Computed values

According to rev-vdW-DF2, the reaction AlH3(N(CH3)3)* → AlH2(N(CH3)3)* + H* on Al/Rh-terminated RhAl(110) precovered with 15.8 Al per nm² (1.01 nm² cell) (remark: this method missed its lab check on clean surfaces' barriers; the barrier may be too high, as the path starts above the reactants' lowest state; the surface itself rearranges) has an apparent activation energy relative to the gas-phase reactant of -0.69 eV and a ΔETS relative to the clean surface (gas-phase reference for both) of 2.42 eV.

At the HSE06 on r2SCAN geometries level, Rh on Si's site at the perfect screw dislocation in Si in No. 227 (Burgers vector 1/2⟨110⟩, line along ⟨110⟩, core structure: glide set, reconstructed with a double period, one defect per 15.4 Å of line) (remark: not checked against measurements) shows an equilibrium charge state q at the dislocation core for EF = E_VBM + Eg/2 of -1 e, a most stable charge state in the bulk with the Fermi level at mid-gap of 1 e, a charge transition level ε(+1/0) in the bulk, relative to the VBM of 0.59 eV and a charge transition level ε(0/-1) in the bulk, relative to the VBM of 0.88 eV.

At the r2SCAN level, a carbon–magnesium defect pair (C_B–Mg_B) in hexagonal BN (at the measured lattice, charge +1, C1 symmetry) shows a d_min(C–N) at the defect of 1.306 Å and a net spin magnetic moment of 1 Bohr magnetons.

According to r2SCAN molecular dynamics, the recoil ejection of HfF from the surface of monoclinic HfO2(-111), initially bare, with O replaced by 2 F at 1.5 per nm² (kick along the outward normal to the group HfF as a whole with ligands that it shared with its neighbours, which has 6 Hf-O and 1 F-Hf bonds to the surface and whose Hf lies 1.93 Å below the highest atom, 1.31 nm² cell at 0 K, one trajectory after a recoil of 25.41 eV, the departing fragment being the kicked atoms with any ligands that hung on them, less any that have broken away) has a force pulling the departing fragment back at t = 231.02 fs of -1.43 eV/Å.